First-principles data

Task: estimate the LDA result for the (10-10) face of scandium vanadium nitride Sc2VN3 (space group P-3m1) (film thickness 5.2 Å).
Answer: DOS within ~0.2 eV of EF 0.553 states/eV per atom

Task: estimate the PBEsol result for the (100) face of Ni-Fe compound Ni3Fe (space group I4/mmm) (film thickness 7.0 Å).
Answer: DOS within ~0.2 eV of EF 1.155 states/eV per atom, spin polarization near the Fermi level -64.34 % and max. atomic spin moment ms 2.985 Bohr magnetons

Q: What does PBEsol give for the (010) face of ordered Hf0.5Ti1.5N (space group Amm2) (film thickness 10.4 Å)?
A: The DOS within ~0.2 eV of EF is 0.761 states/eV per atom.

Q: What does LDA give for the (001) face of cubic ZrN (film thickness 13.8 Å)?
A: The DOS within ~0.2 eV of EF is 0.296 states/eV per atom.

Q: What does PBE give for the (11-20) face of ordered Cd0.5Zn0.5 (space group P-6m2) (film thickness 7.3 Å)?
A: The DOS within ~0.2 eV of EF is 0.450 states/eV per atom.

Q: What does PBEsol give for the (001) face of Pt2Mo-type VNi2 (space group Immm) (film thickness 11.3 Å)?
A: The DOS within ~0.2 eV of EF is 1.200 states/eV per atom.

Task: estimate the r2SCAN result for the (11-20) face of Ti4CN3 (space group R-3m) (film thickness 6.0 Å).
Answer: DOS within ~0.2 eV of EF 0.532 states/eV per atom

Task: estimate the optB86b-vdW result for the (111) face of fluorite-type CoSi2 (film thickness 18.4 Å).
Answer: DOS within ~0.2 eV of EF 0.482 states/eV per atom

Task: estimate the revPBE+D3(BJ) result for a 2D slab of vulcanite (CuTe) (space group Pmmn) (4-layer slab).
Answer: DOS within ~0.2 eV of EF 0.383 states/eV per atom

Task: estimate the PBE result for the W-Pb compound WPb2 (space group P6222).
Answer: DOS within ~0.2 eV of EF 0.598 states/eV per atom

Q: What does r2SCAN give for ordered MnSi0.5Ge0.5 (space group P21)?
A: The DOS within ~0.2 eV of EF is 0.298 states/eV per atom, the spin polarization near the Fermi level is -47.11 % and the max. atomic spin moment ms is 2.286 Bohr magnetons.

Task: estimate the PBE result for the (100) surface of SrAgNiAs2 (space group I-4m2) (4.3 Å film) (remark: doubtful).
Answer: DOS within ~0.2 eV of EF 0.395 states/eV per atom

Task: estimate the LDA result for the (001) surface of rock-salt InN (space group Fm-3m) (9.3 Å film).
Answer: DOS within ~0.2 eV of EF 0.085 states/eV per atom

Task: estimate the r2SCAN+D3(BJ) result for the (010) surface of monoclinic CuF2 (space group P21/c) (9.3 Å film).
Answer: DOS within ~0.2 eV of EF 0.740 states/eV per atom

Task: estimate the PBE result for ordered Ta0.5Nb0.5As0.5P0.5 (space group Imm2).
Answer: DOS within ~0.2 eV of EF 0.170 states/eV per atom and mean Fermi speed 3.361 10⁵ m/s

Task: estimate the PW91 result for the (10-11) face of strontium aluminum silicide SrAl2Si2 (space group P-3m1) (film thickness 13.0 Å) (remark: doubtful).
Answer: DOS within ~0.2 eV of EF 0.060 states/eV per atom